Simulation summary

Within WC, the (10-10) surface plane of NiAs-type CuSn (3.5-Å-thick slab) is found to have a near-Fermi-level density of states (DOS, window half-width ≈ 0.2 eV) of 0.476 states/eV per atom. Si substituting for Sb in SnBi2Sb2Te7 in P-3m1 (25% Si) was studied in PBE+D3(BJ) (remark: doubtful: the result may have an error that comes from the set-up or the analysis), where its unit-cell edge length c equals 23.71 Å, its doped-site bond distance d_avg, averaged over the 6 nearest neighbours equals 2.993 Å and its per-atom volume change ΔV/V0 equals -1.808 %. Within r²SCAN, neutral V_Si in SiGe2N4 in I-42d, no. 122 (28-atom host supercell, chemical potentials taken from the elemental phases) is found to have a defect formation energy of 10.5 eV. Neutral Ga_Al (site 2 of 3) in ordered Ga0.5Al0.5N in Cm, no. 8 (36-atom host supercell, chemical potentials taken from the elemental phases) was studied in LDA (remark: doubtful: it includes the strain energy of another functional's geometry), where its defect formation energy equals 1.9 eV. A (001) film of Ni (about 9 Å thick, with Ru for the outermost Ni) was studied in PBEsol, where its magnetization M equals 0.2 μB/atom. Within rigid-ion Morse (force field), the (110) surface plane of anatase-type zirconia (4.3-Å-thick slab) is found to have a specific surface energy of 2.7 J/m^2. When ZrO2 (amorphous) is measured, the mean surface energy is 0.7 J/m² (surface enthalpy, derived from experimental data). Within MACE-MPA-0+D3(BJ) (machine-learned potential), Sc2InAl2N5 in R-3m is found to have a B0 of 223 GPa. Within LDA, double perovskite OsLiBa2O6 (remark: doubtful) is found to have a near-Fermi-level density of states (DOS, window half-width ≈ 0.4 eV) of 0.372 states/eV per atom. The (100) surface of marcasite-type RuAs2 in Pnnm (8.2 Å film) was studied in PBE, where its specific surface energy equals 1.9 J/m^2. The (11-20) surface of HgCdSTe in R3m (4.4 Å film) was studied in r²SCAN, where its theoretical energy gap equals 2.0 eV. Within LAK, NaPt3B in P6/mmm is found to have a near-Fermi-level density of states (DOS, window half-width ≈ 0.4 eV) of 0.269 states/eV per atom. tetradymite-type Sb2SeTe2 in R-3m, no. 166 was studied in LDA (remark: doubtful: it includes the strain energy of another functional's geometry), where its E_f equals -0.2 eV/atom.